DFT results

| formula | space group | case | functional | remark | ω_max(Γ) [cm^-1] |
|---|---|---|---|---|---|
| Pb₅Se₄Te | P6₃/mmc, #194 | - | GFN1-xTB (tight binding) | without LO-TO splitting | 188 |
| CH₃N₃O₂Se | P1̄, #2 | at a pressure of 2 GPa | r²SCAN+D3(BJ) | without LO-TO splitting | 3201 |
| InSb₃STe₅ | Cm, #8 | - | rVV10 | without LO-TO splitting | 177 |
| Ba₂SrInO | P4/mmm, #123 | - | DFT-PBEsol | without LO-TO splitting | 216 |
| Sn₃Ge₅Se₂Te₆ | Cm, #8 | - | PET-OMat-S (machine-learned potential) | without LO-TO splitting | 176 |
| Sr₂Au₂PAs | P6̄m2, #187 | - | DFT-PBEsol | without LO-TO splitting | 199 |
| PdNiSi | P4/nmm | - | PET-OMat-S (machine-learned potential) | without LO-TO splitting | 414 |
| C₄H₁₂P₁₀S₈ | P1̄, #2 | - | r²SCAN+D3(BJ) | without LO-TO splitting | 2695 |
| Be₄ZnSe₅ | I4̄m2, #119 | - | PET-OMat-S+D3(BJ) (machine-learned potential) | without LO-TO splitting | 600 |
| Sc₈AsP₃S₄ | R3̄m, #166 | - | DFT-PBEsol | without LO-TO splitting | 353 |
| Mg₂Ag₃Cd₃ | P6̄m2, #187 | - | PET-OMAD-S (machine-learned potential) | without LO-TO splitting | 250 |
| Ca₃Ga₂O₆ | I4/mmm, #139 | - | vdW-DF3-opt1 | without LO-TO splitting | 691 |
| InGaAl2Sb4 | R3m | - | DFT-PBEsol | without LO-TO splitting | 319 |
| Pb₂HgSe₂Te | Cm, #8 | - | DFT (r2SCAN) | without LO-TO splitting | 157 |
| Pb2MgSn2Se5 | R-3m | - | PET-OMat-S (machine-learned potential) | without LO-TO splitting | 225 |
| BaPb₆ | Cmcm, #63 | - | PET-OMAD-S (machine-learned potential) | without LO-TO splitting | 106 |
| Zr₃FeSe₆ | R3̄, #148 | - | PET-OMat-S (machine-learned potential) | without LO-TO splitting | 248 |
| ScWO₄ | I4₁/a, #88 | - | PET-MAD-S 1.6 (machine-learned potential) | without LO-TO splitting | 825 |
| Fe₄Co₆Pd₅Pt | P1̄, #2 | - | SevenNet-l3i5 (machine-learned potential) | without LO-TO splitting | 278 |
| NaBaZrNbO6 | F-43m | - | MACE-MPA-0 (machine-learned potential) | without LO-TO splitting | 816 |
| half-Heusler YNiBi | - | biaxially strained by -2% in the (001) plane | PET-OMat-S+D3(BJ) (machine-learned potential) | without LO-TO splitting | 200 |
| TaPd8 | I4/mmm | - | hybrid DFT (HSE06) | without LO-TO splitting | 215 |
| CsHSb₂MoO₉ | P2₁/c, #14 | - | DFT-PBEsol | without LO-TO splitting | 2699 |
| C₂₄H₁₀F₂₄N₁₀Co₂ | P1̄, #2 | - | r²SCAN+rVV10 | without LO-TO splitting | 3290 |
| MnAu14Sn | P4/mmm | - | MACE-MPA-0 (machine-learned potential) | without LO-TO splitting | 140 |
| Ag2Co5Cu | Cmmm | - | EAM (force field) | without LO-TO splitting | 266 |
| PuRh₃ | Pm3̄m, #221 | - | SG4 | without LO-TO splitting | 183 |
| Ta₂O₅ | I4/mmm, #139 | - | DFT-PBEsol | without LO-TO splitting | 1044 |
| Mg2InVO6 | R3 | - | SevenNet-l3i5 (machine-learned potential) | without LO-TO splitting | 684 |
| C₆H₈N₂ | P2₁/c, #14 | at a pressure of 4.5 GPa | rVV10 | without LO-TO splitting | 3097 |
| HfV₂N | P4/nmm, #129 | - | hybrid DFT (HSE06) | without LO-TO splitting | 534 |
| SrAl₆Zn₄ | P6̄m2, #187 | - | MACE-MPA-0 (machine-learned potential) | without LO-TO splitting | 278 |